Task: estimate the HSE06 result for a La–Nb defect pair (La_Zr–Nb_Zr) in monoclinic ZrO2 (lowest-energy configuration for each charge state) (remark: the pair may not be bound; the supercell may bias an open shell's anisotropy; it may have changed its form; not checked against measurements).
Answer: change in formation energy at -2% biaxial strain in the (001) plane (charge -2, Fermi level at the valence band top) 613 meV